DFT results

formula & symmetry & functional & result \\
\hline
RhRuF6 & P312 & r2SCAN & volume 11.6 Å³/atom \\
Sc2Zn2Al & P4/mbm, No. 127 & r2SCAN & unscreened plasma energy of free electrons 4.23 eV; least unscreened plasma energy over polarisations 3.75 eV; lowest plasmon 13.99 eV; plasmonic quality −ε1/ε2 at 633 nm 0.26; sunlight absorbed by an opaque piece 38 %; daylight through a 10 nm film 28 % \\
VPdAu6 & P4/mmm & r2SCAN & magnetic moment 0.00 μB/atom \\
Ti2TaRu3 & P4/mmm, No. 123 & r2SCAN & volume 14.8 Å³/atom \\
Ta2WCr & Fm-3m & r2SCAN & magnetic moment 0.00 μB/atom \\
LaRhPdSnSb & P4/nmm & r2SCAN & plasma frequency 4.43 eV; rms Fermi velocity 6.11 ×10⁵ m/s; resistivity times mean free path 15.9 ×10⁻¹⁶ Ω m²; lowest plasma frequency 3.44 eV; highest plasma frequency 4.85 eV; resistivity times mean free path along best axis 13.5 ×10⁻¹⁶ Ω m² \\
Zn2MnPuO6 & C2/c & r2SCAN+U & nearest neighbours (Mn–O) 1.92 Å; nearest neighbours (Zn–O) 1.92 Å; nearest neighbours (Pu–O) 2.08 Å \\
Ti2Zn17 & R-3m, No. 166 & r2SCAN & nearest neighbours (Zn–Zn) 2.43 Å; nearest neighbours (Ti–Zn) 2.89 Å \\
KCaRu2O8 & P-3m1, No. 164 & r2SCAN & volume 18.7 Å³/atom \\
Rb4Ce3HfSe8 & R-3m, No. 166 & r2SCAN+rVV10 & states at the Fermi level 0.48 per eV per atom \\
Ba2HgS3 & Pnma & r2SCAN+rVV10 & gap slope with pressure 48.4 meV/GPa; computed gap slope with log volume -2.26 eV; computed least direct gap slope with log volume -2.26 eV; hydrostatic bulk modulus 46.8 GPa \\
CsPaBr6 & R-3m & r2SCAN+rVV10 & mean Bader basin volume (Cs) 44.9 Å³; mean Bader basin volume (Pa) 18.8 Å³; mean Bader basin volume (Br) 41.2 Å³ \\
Rb4TlY3O8 & R-3m & r2SCAN & electron effective mass 0.40 m_e \\
SrAgSbSe3 & P21/m, No. 11 & r2SCAN+rVV10 & nearest neighbours (Ag–Se) 2.72 Å; nearest neighbours (Sb–Se) 2.76 Å; nearest neighbours (Sr–Se) 3.13 Å \\
HgNp2I6 & P-31m, No. 162 & r2SCAN+rVV10 & band centre from the valence band top (filled shells, I 5p) -2.71 eV \\
Ba2As2TeO9 & P-1, No. 2 & r2SCAN & elastic constant (C44) 27.4 GPa; elastic constant (C55) 27.2 GPa; elastic constant (C66) 10.6 GPa; elastic constant (C14) 3.7 GPa; elastic constant (C15) 0.8 GPa; elastic constant (C16) 1.4 GPa \\